Computed values

DD-PBE0 on HSE06 geometries gives a substitutional Si impurity at the Al site complexed with the Al vacancy in wurtzite aluminum nitride in #186 (charge +1, spin 3/2, about C1 symmetry, nucleus: Al with 4 N at 1.87 to 1.89 Å, 1.87 Å from the atom with the most spin) (remark: the ground state is unsure; the isotropic part lacks core polarization) a ²⁷Al isotropic hyperfine coupling constant of -9.62 MHz and a ²⁷Al anisotropic hyperfine constant b (A∥ = a + 2b) of 0.40 MHz.
HSE predicts that a substitutional C impurity at the O site complexed with a substitutional Ga impurity at the Al site in sapphire (aluminum oxide) (charge -1, spin 1/2, about C1 symmetry, nucleus: Al with 5 O at 1.85 to 2.10 Å and 1 C at 1.98 Å, 1.98 Å from the atom with the most spin) (remark: the isotropic part lacks core polarization) has a ²⁷Al isotropic hyperfine coupling constant of 44.5 MHz and a ²⁷Al anisotropic hyperfine constant b (A∥ = a + 2b) of 5.85 MHz.